According to r2SCAN and HSE06, orthorhombic AsCu3O6 (space group Cmc21, no. 36) has a static dielectric constant ε0 of 10.
At the r2SCAN and r2SCAN+rVV10 level, tetragonal AlF4H4N (space group P42/mbc, no. 135) shows a static dielectric constant ε0 of 6.
According to r2SCAN+rVV10 and HSE06, triclinic AgAu2F12 (space group P-1, no. 2) has a static dielectric constant ε0 of 4.
At the DFT (r2SCAN) level, orthorhombic HfO5Y2 (space group Cmcm, no. 63) shows a static dielectric constant ε0 of 12.
At the r2SCAN and r2SCAN+rVV10 level, monoclinic Cd2Te3Zn (space group Cc, no. 9) shows a static dielectric constant ε0 of 10.
At the r2SCAN and r2SCAN+rVV10 level, orthorhombic STe (space group P212121, no. 19) shows a static dielectric constant ε0 of 13.
According to DFT (r2SCAN), trigonal BaCu2GeS4 (space group P3121, no. 152) has a static dielectric constant ε0 of 10.
According to r2SCAN and r2SCAN+rVV10, trigonal F18InSb3 (space group P-3c1, no. 165) has a static dielectric constant ε0 of 5.
According to r2SCAN and r2SCAN+rVV10, tetragonal Ba2S2Se2Zr (space group I4/mmm, no. 139) has a static dielectric constant ε0 of 31.
According to DFT (r2SCAN), tetragonal ordered Mg0.5Cd0.5S (space group P-4m2, no. 115) has a static dielectric constant ε0 of 8.
According to r2SCAN+U and HSE06, rhombohedral AlFeLa2O6 (space group R-3, no. 148) has a static dielectric constant ε0 of 31.
At the r2SCAN and HSE06 level, Cr2OSe (space group P21/m) shows a static dielectric constant ε0 of 12.
At the r2SCAN+U and HSE06 level, orthorhombic FeMg3O8Si2 (space group Pmc21, no. 26) shows a static dielectric constant ε0 of 7.
At the r2SCAN+U and HSE06 level, trigonal CsF6Fe3O6Se2 (space group P-3m1, no. 164) shows a static dielectric constant ε0 of 9.
At the DFT (r2SCAN) level, monoclinic Bi4MgO9 (space group P2/c, no. 13) shows a static dielectric constant ε0 of 22.
According to DFT (r2SCAN), tetragonal As4SiSnZn2 (space group I-42m, no. 121) has a static dielectric constant ε0 of 15.
According to DFT (r2SCAN), trigonal N2TiZn (space group P3m1, no. 156) has a static dielectric constant ε0 of 201.
According to DFT (r2SCAN), triclinic AgInS5Zn3 (space group P1, no. 1) has a static dielectric constant ε0 of 9.
According to DFT (r2SCAN), Ba3NF3 (space group P21/m) has a static dielectric constant ε0 of 28.
At the r2SCAN+U and HSE06 level, rhombohedral NiO24P6Sn2Ti3 (space group R3, no. 146) shows a static dielectric constant ε0 of 12.
According to DFT (r2SCAN), orthorhombic AlCuS4Sn (space group Imma, no. 74) has a static dielectric constant ε0 of 13.
As measured, PbZr0.8Ti0.2O3 (alloy) has a static permittivity of 481 (film, at 1 kHz, random orientation). At the DFT (r2SCAN) level, monoclinic O15Pb5TiZr4 (space group Cm, no. 8) shows a static dielectric constant ε0 of 49.
At the r2SCAN and r2SCAN+rVV10 level, tetragonal Al2MgTe4 (space group I-4, no. 82) shows a static dielectric constant ε0 of 9.
At the DFT (r2SCAN) level, triclinic CsC4O3N2H4I (space group P-1, no. 2) shows a static dielectric constant ε0 of 5.